formula & space group & case & method & remark & surface energy [J/m^2] & experimental value \\
\hline
chalcopyrite zinc germanium arsenide(110) surface & #122 & 8.1 Å film & optB86b-vdW & doubtful: it includes the strain energy of another functional's geometry & 0.76 & - \\
2H-copper gallium oxide(10-10) surface & - & 12.7 Å film & LDA & - & 0.98 & - \\
trigonal Ti4Al2CN(11-20) surface & #164 & 4.5 Å film & GGA-PBE & - & 2.30 & - \\
L12 AlFe3(111) surface & - & 10.4 Å film & r2SCAN+rVV10 & doubtful: it includes the strain energy of another functional's geometry & 2.49 & - \\
SrCu2Ga & R-3m & (11-20) surface, 6.4 Å film & PBE+D3(BJ) & doubtful: it includes the strain energy of another functional's geometry & 1.21 & - \\
hexagonal lanthanum oxide(11-20) surface & - & 3.9 Å film & MACE-MPA-0 (machine-learned potential) & - & 0.89 & - \\
cubic ScAgCdAl(110) surface & #216 & 9.4 Å film & SevenNet-0 (machine-learned potential) & - & 0.92 & - \\
Ni (nickel) & - & (111) face, 6.1 Å film & LDA (VWN) & doubtful: it includes the strain energy of another functional's geometry & 2.50 & Ni (Fm-3m): mean surface energy 2.28 J/m² (crystal-vapor) \\
trigonal TaMo3N4(10-10) surface & #164 & 4.9 Å film & WC & doubtful: it includes the strain energy of another functional's geometry & 1.67 & - \\
cubic BeCo2Si(110) surface & #225 & 7.5 Å film & AM05 & doubtful: it includes the strain energy of another functional's geometry & 2.69 & - \\
GaP (gallium phosphide) & - & (110) face, 7.8 Å film & GGA-PBEsol & - & 0.86 & surface energy 1.5 J/m² (single crystal, (110) face, indentation bend fracture) \\
orthorhombic ordered TaAs0.5P0.5(010) surface & #44 & 8.4 Å film & PET-OMat-S (machine-learned potential) & - & 2.49 & - \\
L12 ZnPt3 & Pm-3m & (111) surface, 6.8 Å film & RPBE & doubtful: it includes the strain energy of another functional's geometry & 1.17 & - \\
orthorhombic FeNi4(001) surface & #71 & 6.1 Å film & vdW-DF-cx & doubtful: it includes the strain energy of another functional's geometry & 2.88 & - \\
tetragonal lanthanum dicarbide(001) surface & #139 & 13.1 Å film & PET-OMat-S (machine-learned potential) & - & 0.88 & - \\
orthorhombic HfPdSi(010) surface & #62 & 5.8 Å film & PET-OMAD-S (machine-learned potential) & - & 2.33 & - \\
fluorite-type CoSi2 & Fm-3m & (110) surface, 3.8 Å film & GGA-PBEsol & - & 1.87 & - \\
monoclinic ZnSeO4 (zinc selenate) & #13 & (001) face, 9.6 Å film & GGA-PBEsol & doubtful: it includes the strain energy of another functional's geometry & -0.51 & - \\
rhombohedral ordered Mg0.5Cd0.5Te(11-20) surface & #160 & 6.9 Å film & GGA-PBEsol & - & 0.34 & - \\
rhombohedral ordered Mg0.5Hg0.5S(11-20) surface & #160 & 8.1 Å film & WC & doubtful: it includes the strain energy of another functional's geometry & 0.40 & - \\
MoAs2 & C2/m & (100) surface, 4.0 Å film & r²SCAN & doubtful: it includes the strain energy of another functional's geometry & 1.22 & - \\
rock salt titanium carbide(110) surface & - & 9.2 Å film & GGA-PBEsol & doubtful: it includes the strain energy of another functional's geometry & 3.92 & TiC (Fm-3m): mean surface energy 1.19 J/m² (face) \\
CaPd2As2 & I4/mmm & (100) surface, 4.4 Å film & revPBE & doubtful: it includes the strain energy of another functional's geometry & 0.66 & - \\
NiAl & R-3m & (11-20) surface, 5.5 Å film & LDA & doubtful: it includes the strain energy of another functional's geometry & 2.02 & - \\
FeCo4 & I4/mmm & (110) surface, 6.9 Å film & GGA-PBEsol & - & 2.91 & - \\
monoclinic Zr4CN3(010) surface & #12 & 4.9 Å film & r²SCAN & doubtful: it includes the strain energy of another functional's geometry & 3.13 & - \\
tetragonal ordered GaAs0.2Sb0.8(100) surface & #119 & 6.5 Å film & revPBE & doubtful: it includes the strain energy of another functional's geometry & 0.42 & - \\
orthorhombic ZnSiN2 & Pna21 & (100) surface, 10.5 Å film & GGA-PBEsol & - & 2.09 & - \\
hcp technetium(10-10) surface & #194 & 7.1 Å film & GGA-PBE & doubtful: it includes the strain energy of another functional's geometry & 2.54 & - \\
CaLiAs & P-62m & (10-10) surface, 6.2 Å film & PET-OMat-S (machine-learned potential) & - & 0.88 & - \\
tetragonal Ba2SnPbO6(100) surface & #87 & 8.9 Å film & r²SCAN & - & 1.09 & - \\
AlN (aluminum nitride) & - & (10-10) face, 10.8 Å film & GGA-PBE & doubtful: it includes the strain energy of another functional's geometry & 2.29 & - \\